We ran PET-OMat-S (machine-learned potential) on B5InN6 in #155 (remark: doubtful: it includes the strain energy of another functional's geometry) and found that its ΔH_f is -0.73 eV atom⁻¹. When TiVGe2Si2 in C2 is calculated with MACE-MPA-0 (machine-learned potential), the ΔH_f is -0.37 eV atom⁻¹.